r2SCAN+rVV10 predicts that the point defect Se_{i}^0 in TaW3Se5Te3 in #156 (48-atom simulation cell, with respect to the elemental phases) has a formation enthalpy of 3.13 eV.